When the (021) surface of Zr2Ni6Rh in C2/m is calculated with r2SCAN, the surface energy is 2.3 J/m^2.
When the (11$\bar{2}$3) hexagonal YCo$_{4}$B surface in P6/mmm is calculated with r2SCAN, the surface energy is 2.3 J/m^2.
When the (110) orthorhombic Ti$_{2}$CoAl$_{2}$Si surface in Cmcm is calculated with r2SCAN, the surface energy is 1.8 J/m^2.
We ran r2SCAN on the (311) facet of cubic Na$_{6}$Sn$_{2}$(BO$_{3}$)$_{4}$(SO$_{4}$) in Fd$\bar{3}$ (remark: may be polar) and found that its surface energy is 1.0 J/m^2.
When the (001) monoclinic Sr$_{16}$Sn$_{7}$PoO$_{32}$ surface in P2/m is calculated with r2SCAN, the surface energy is 0.8 J/m^2.
We ran r2SCAN on the (101) orthorhombic CaNiGe surface in Pnma (NM calculation) and found that its surface energy is 0.7 J/m^2.
When the (011) orthorhombic PbP$_{2}$N$_{4}$ surface in Pna2$_{1}$ is calculated with r2SCAN+rVV10, the surface energy is 1.4 J/m^2.
When the (331) surface of Pt6CuGa in Fm-3m is calculated with r2SCAN, the surface energy is 1.8 J/m^2.
We ran r2SCAN on the (010) orthorhombic RbLa$_{2}$InO$_{5}$ surface in Pnma and found that its surface energy is 1.0 J/m^2.
When the (100) monoclinic SnNb$_{2}$SeS$_{4}$ surface in P2$_{1}$/c is calculated with r2SCAN+rVV10, the surface energy is 0.2 J/m^2.
When the (0001) surface of Mg3Ga2Te4O18 in P321 is calculated with r2SCAN, the surface energy is 0.9 J/m^2.
When the (100) monoclinic Ba$_{4}$As$_{2}$Te surface in Cc is calculated with r2SCAN+rVV10 (remark: may be polar), the surface energy is 0.7 J/m^2.
We ran r2SCAN on the (100) tetragonal Mg$_{2}$ZnBeSe$_{4}$ surface in I$\bar{4}$ and found that its surface energy is 0.9 J/m^2.
When the (100) surface of ScCu24Al7 in Pm-3m is calculated with r2SCAN, the surface energy is 1.6 J/m^2.
We ran r2SCAN on the (211) zinc-blende Ge$_{0.5}$Si$_{0.5}$ surface (remark: may be polar) and found that its surface energy is 1.4 J/m^2.
We ran PBEsol on the (10$\bar{1}$1) hexagonal Zr$_{3}$Os$_{3}$SiP$_{2}$ surface in P$\bar{6}$2m and found that its surface energy is 2.4 J/m^2.